DFT results

When the oxygen self-interstitial in cubic Y2O3 (No. 206) (charge +2) is calculated with r2SCAN meta-GGA (remark: such values missed their lab check, which had only other elements), the initial-state Y 3d binding-energy shift from the perfect crystal (one atom 3.8 Å from the defect's centre) is 0.77 eV.